Q: What does PET-MAD-S 1.6 (machine-learned potential) give for the (100) face of CuSi2Zr (P4/nmm) (7.4 Å thin film)?
A: The surface energy is 2.0 J/m2.

Q: What does PBE give for the (001) face of β-iron monoboride (6.0 Å thin film)?
A: The surface energy is 2.7 J/m2.

As measured, Ta (bcc, Im-3m) has a mean surface energy of 2.8 J/m².
Q: What does MACE-MPA-0 (machine-learned potential) give for the (110) face of bcc tantalum (14.1 Å thin film)?
A: The surface energy is 2.2 J/m2.

Task: estimate the r2SCAN result for the (11-20) face of silver tantalate (AgTaO3) (R-3c) (10.9 Å thin film) (remark: doubtful: it includes the strain energy of another functional's geometry).
Answer: surface energy 1.0 J/m2

Q: What does LDA give for the (100) surface of GaAlP2 (Pmn21) (3.8 Å film)?
A: The surface energy is 0.8 J/m2.

Task: estimate the r2SCAN+rVV10 result for the (100) face of TlSe-type thallium indium disulfide (15.5 Å thin film).
Answer: surface energy 0.3 J/m2

Q: What does r2SCAN give for the (10-10) face of Cd5MgS5Se (P31m) (12.4 Å thin film)?
A: The surface energy is 0.4 J/m2.

Q: What does PET-OMat-S (machine-learned potential) give for the (100) face of CoPd (Pmmn) (9.2 Å thin film)?
A: The surface energy is 1.8 J/m2.

Q: What does PBEsol give for the (010) face of hafnium germanate (HfGeO4) (Cmmm) (13.4 Å thin film) (remark: doubtful: it includes the strain energy of another functional's geometry)?
A: The surface energy is 1.2 J/m2.

Measurements on TiO2 (rutile, P42/mnm) find a mean surface energy of 2.2 J/m² (calorimetry).
Task: estimate the LDA+U result for the (10-11) face of titanium dioxide (TiO2) (P3_121) (3.9 Å thin film).
Answer: surface energy 0.6 J/m2

Q: What does PBEsol give for the (001) face of cotunnite-type barium bromide (14.8 Å thin film)?
A: The surface energy is 0.2 J/m2.

Task: estimate the r2SCAN result for the (010) surface of WMo2 (Fmmm) (4.4 Å film).
Answer: surface energy 3.0 J/m2

Q: What does LDA give for the (0001) face of AlRh3 (P6_3/mmc) (8.6 Å thin film) (remark: doubtful: it includes the strain energy of another functional's geometry)?
A: The surface energy is 2.4 J/m2.

Q: What does PET-OMat-S (machine-learned potential) give for the (11-20) face of CIn2S (R3m) (5.8 Å thin film)?
A: The surface energy is 0.8 J/m2.

Q: What does RPBE give for the (100) face of BOW4 (I-4m2) (6.5 Å thin film) (remark: doubtful: it includes the strain energy of another functional's geometry)?
A: The surface energy is 1.7 J/m2.

Task: estimate the r2SCAN result for the (100) face of Ge2LaPd2 (I4/mmm) (6.5 Å thin film) (remark: doubtful: it includes the strain energy of another functional's geometry).
Answer: surface energy 1.3 J/m2

Task: estimate the PET-OMat-S (machine-learned potential) result for the (10-10) face of actinium nitride (AcN) (P6_3mc) (11.0 Å thin film).
Answer: surface energy 0.6 J/m2

Q: What does SevenNet-0 (machine-learned potential) give for the (0001) face of Nb3S4 (P6_3/m) (6.7 Å thin film)?
A: The surface energy is 0.8 J/m2.

Q: What does PBE give for the (010) surface of M-YTaO4 (C2/c) (11.1 Å film)?
A: The surface energy is 1.3 J/m2.

Task: estimate the PBE result for the (100) face of Ge2TiV (Immm) (5.3 Å thin film).
Answer: surface energy 1.7 J/m2

Measurements on W (bcc, Im-3m) find a mean surface energy of 2.8 J/m².
Task: estimate the rev-vdW-DF2 result for the (110) surface of W (Im-3m) (6.7 Å film).
Answer: surface energy 3.7 J/m2

Task: estimate the RPBE result for the (001) surface of SnF2 (P41212) (19.3 Å film) (remark: doubtful: it includes the strain energy of another functional's geometry).
Answer: surface energy 0.1 J/m2

Q: What does PET-MAD-S 1.6 (machine-learned potential) give for the (11-20) face of C2HfSi (R3m) (6.6 Å thin film)?
A: The surface energy is 1.7 J/m2.

Q: What does PBE give for the (010) face of O4OsPt (Cmmm) (6.4 Å thin film)?
A: The surface energy is 0.6 J/m2.

Q: What does PBEsol give for the (110) face of δ′-dititanium nitride (I4_1/amd) (4.4 Å thin film)?
A: The surface energy is 3.0 J/m2.

Q: What does MACE-MPA-0 (machine-learned potential) give for the (11-20) face of hexagonal tungsten(VI) oxide (P6/mmm) (4.9 Å thin film)?
A: The surface energy is 1.5 J/m2.

Q: What does r2SCAN give for the (010) surface of CsGeBr2Cl (Cm) (4.0 Å film)?
A: The surface energy is 0.1 J/m2.

Task: estimate the PBEsol result for the (10-10) face of tantalum nitride (TaN) (P-62m) (15.0 Å thin film).
Answer: surface energy 3.7 J/m2

Q: What does PBEsol give for the (11-20) surface of TaWN2 (P3m1) (7.6 Å film) (remark: doubtful: the reference from which the result counts may be unsound)?
A: The surface energy is 1.5 J/m2.

Q: What does LDA give for the (100) face of GaO3Sc (C2/m) (18.8 Å thin film) (remark: doubtful: it includes the strain energy of another functional's geometry)?
A: The surface energy is 0.8 J/m2.

Q: What does PBE give for the (11-20) face of ordered SnS0.5Se0.5 (R-3m) (6.3 Å thin film)?
A: The surface energy is 0.5 J/m2.

Q: What does PBEsol give for the (11-20) face of ordered Ga0.6Al0.4Sb (R3m) (4.3 Å thin film)?
A: The surface energy is 0.5 J/m2.